## Al4CuNi [P3m1, no. 156]
TPSS results
DOS within ~0.2 eV of EF: 0.340 states/eV per atom

## PtCoO2 [R-3m]
r²SCAN results
DOS within ~0.2 eV of EF: 0.127 states/eV per atom

## Sc2FeVO6 [R3]
r²SCAN results
remark: doubtful
DOS within ~0.2 eV of EF: 0.653 states/eV per atom
spin polarization around the Fermi energy: 22.65 %

## ZrTiTe4 [P2/m], +1.2% biaxial strain in the (100) plane
rev-vdW-DF2 results
remark: doubtful: the average over energy may be far from the value at the Fermi level itself, and can even change the other way
DOS within ~0.2 eV of EF: 0.372 states/eV per atom

## AgTeS2 [Pmn21], at 2 GPa
GGA-PBEsol results
DOS within ~0.2 eV of EF: 0.253 states/eV per atom

## NiRu7 [P-6m2], -1.5% biaxial strain in the (10-10) plane
GGA-PBEsol results
DOS within ~0.2 eV of EF: 1.076 states/eV per atom
energy relative to the unstrained structure: 12.54 meV atom⁻¹
mean in-plane stress σ∥ (positive = tensile): -10.24 GPa

## Au5Cr [Cmmm, no. 65]
r²SCAN results
DOS within ~0.2 eV of EF: 0.306 states/eV per atom
spin polarization around the Fermi energy: -4.63 %
largest local magnetic moment (spin contribution): 3.914 μ_B

## Ni2CuAl6 [Immm]
HSE results
DOS within ~0.2 eV of EF: 0.313 states/eV per atom

## PtScSi [I4_1md, no. 109]
r²SCAN results
DOS within ~0.2 eV of EF: 0.567 states/eV per atom

## Sn2Se3Te [R3m]
HSE results
DOS within ~0.2 eV of EF: 0.488 states/eV per atom

## Os2Y [Fd-3m, no. 227]
PBEsol+U results
DOS within ~0.2 eV of EF: 1.022 states/eV per atom

## Au4Ga3Sb3 [P3m1, no. 156]
WC results
DOS within ~0.2 eV of EF: 0.383 states/eV per atom

## CuAu6In2 [C2/m]
GGA-PBEsol results
DOS within ~0.2 eV of EF: 0.291 states/eV per atom

## TiW2Al5 [P4/mmm], +1% uniaxial strain along [110], other dimensions held
BEEF-vdW results
DOS within ~0.2 eV of EF: 0.642 states/eV per atom
energy relative to the unstrained structure: 1.369 meV atom⁻¹
uniaxial stress σ (positive in tension): 2.922 GPa

## CW [P4/nmm, no. 129]
DFT-LDA results
DOS within ~0.2 eV of EF: 0.487 states/eV per atom
average Fermi velocity: 7.024 10⁵ m/s

## Co3In3Pd2 [P-62m, no. 189], cell parameters taken from Pd2Au3In3
MGGAC results
remark: doubtful
DOS within ~0.2 eV of EF: 0.338 states/eV per atom

## NbSbTi2 [Ama2, no. 40], under biaxial strain of -2.25% in the (001) plane
OFR2 results
DOS within ~0.2 eV of EF: 1.227 states/eV per atom

## BiIn4S3 [I4/mmm, no. 139], 3 GPa
BEEF-vdW results
DOS within ~0.2 eV of EF: 0.359 states/eV per atom

## AlPd6Ta [P4/mmm, no. 123]
revTPSS results
DOS within ~0.2 eV of EF: 0.134 states/eV per atom

## Hf6Ga2C [P4/mmm]
r²SCAN results
DOS within ~0.2 eV of EF: 0.723 states/eV per atom

## AgCu4Ir [P3m1, no. 156], uniaxial strain ∥ [11-20]: +2%
AM05 results
remark: doubtful: the average over energy may be far from the value at the Fermi level itself, and can even change the other way
DOS within ~0.2 eV of EF: 0.539 states/eV per atom

## Co2Fe3IrRh2 [Fmmm, no. 69]
GGA-PBEsol results
DOS within ~0.2 eV of EF: 1.347 states/eV per atom
largest local magnetic moment (spin contribution): 2.669 μ_B

## S2Ta [R3m, no. 160], 6 GPa
r2SCAN+D3(BJ)-ATM results
DOS within ~0.2 eV of EF: 0.714 states/eV per atom
average Fermi velocity: 2.930 10⁵ m/s

## Ge2Mn3Zn [P6/mmm, no. 191], cell parameters taken from Mn3SnGe2
WC results
DOS within ~0.2 eV of EF: 0.806 states/eV per atom
spin polarization around the Fermi energy: -14.04 %
largest local magnetic moment (spin contribution): 2.209 μ_B

## Mo2Ni [I4/mcm]
GGA-PBEsol results
DOS within ~0.2 eV of EF: 1.028 states/eV per atom

## CoFe2Pt3 [P2/m, no. 10]
HSE results
DOS within ~0.2 eV of EF: 0.390 states/eV per atom
spin polarization around the Fermi energy: -47.08 %
largest local magnetic moment (spin contribution): 3.567 μ_B

## Ba2IrScO6 [Fm-3m]
MS0 results
DOS within ~0.2 eV of EF: 0.296 states/eV per atom
spin polarization around the Fermi energy: -93.08 %
largest local magnetic moment (spin contribution): 1.107 μ_B

## Sc3CoAg2 [P4/mmm], +0.75% biaxial strain in the (001) plane
LAK results
DOS within ~0.2 eV of EF: 0.564 states/eV per atom
spin polarization around the Fermi energy: 14.57 %
largest local magnetic moment (spin contribution): 1.468 μ_B

## Cu3V [Pm-3m, no. 221]
GGA-PBEsol results
DOS within ~0.2 eV of EF: 0.689 states/eV per atom
average Fermi velocity: 3.330 10⁵ m/s
spin polarization around the Fermi energy: -14.79 %
C11: 188.8 GPa
C12: 137.2 GPa
C44: 81.08 GPa

## CuOSc3 [Cmcm, no. 63], uniaxial strain ∥ [100]: +1%
WC results
DOS within ~0.2 eV of EF: 0.882 states/eV per atom

## V3Ta5 [P4/mmm], +1% biaxial strain in the (001) plane
r²SCAN results
DOS within ~0.2 eV of EF: 1.579 states/eV per atom
mean in-plane stress σ∥ (positive = tensile): 2.581 GPa

## MoRu6Co3 [P3m1], +3% biaxial strain in the (10-10) plane, other dimensions held
r²SCAN results
DOS within ~0.2 eV of EF: 0.895 states/eV per atom
spin polarization around the Fermi energy: -19.55 %
largest local magnetic moment (spin contribution): 2.038 μ_B
energy relative to the unstrained structure: 40.84 meV atom⁻¹
mean in-plane stress σ∥ (positive = tensile): 15.40 GPa